Calculated properties

We ran r2SCAN meta-GGA on TaWB₂ (Pmc2₁, #26) and found that its absorptive part of the interband relative permittivity at 0.5 eV is 81, its absorptive part of the interband relative permittivity at 0.75 eV is 68, its absorptive part of the interband relative permittivity at 1 eV is 37, its absorptive part of the interband relative permittivity at 1.25 eV is 26, its absorptive part of the interband relative permittivity at 1.5 eV is 23 and its absorptive part of the interband relative permittivity at 2 eV is 15.
When CuPdRh₂O₆ (Cmmm, #65) is calculated with r²SCAN+U, the absorptive part of the interband relative permittivity at 3 eV is 9.7 and the absorptive part of the interband relative permittivity at 5 eV is 7.0.
When Hf2NiGeSi (C2/m) is calculated with r2SCAN meta-GGA, the absorptive part of the interband relative permittivity at 0.5 eV is 53, the absorptive part of the interband relative permittivity at 0.75 eV is 30, the absorptive part of the interband relative permittivity at 1 eV is 27, the absorptive part of the interband relative permittivity at 1.25 eV is 21, the absorptive part of the interband relative permittivity at 1.5 eV is 21 and the absorptive part of the interband relative permittivity at 2 eV is 22.
We ran r2SCAN meta-GGA on Hf₄N₃ (I4/mmm, #139) and found that its absorptive part of the interband relative permittivity at 0.5 eV is 49, its absorptive part of the interband relative permittivity at 0.75 eV is 46, its absorptive part of the interband relative permittivity at 1 eV is 36, its absorptive part of the interband relative permittivity at 1.25 eV is 28, its absorptive part of the interband relative permittivity at 1.5 eV is 19 and its absorptive part of the interband relative permittivity at 2 eV is 14.
We ran r2SCAN meta-GGA on YPt₃Ga₂ (P6₃/mmc, #194) and found that its absorptive part of the interband relative permittivity at 3 eV is 11 and its absorptive part of the interband relative permittivity at 5 eV is 8.2.
When WFeB₄ (P6̄m2, #187) is calculated with r2SCAN meta-GGA, the absorptive part of the interband relative permittivity at 3 eV is 14 and the absorptive part of the interband relative permittivity at 5 eV is 10.
We ran r2SCAN meta-GGA on Pt₆Zn₅Ga (Immm, #71) and found that its absorptive part of the interband relative permittivity at 0.5 eV is 28, its absorptive part of the interband relative permittivity at 0.75 eV is 12, its absorptive part of the interband relative permittivity at 1 eV is 12, its absorptive part of the interband relative permittivity at 1.25 eV is 16, its absorptive part of the interband relative permittivity at 1.5 eV is 14 and its absorptive part of the interband relative permittivity at 2 eV is 12.
When SrPdSnSb (Cmcm, #63) is calculated with r²SCAN+rVV10, the absorptive part of the interband relative permittivity at 3 eV is 8.3 and the absorptive part of the interband relative permittivity at 5 eV is 6.4.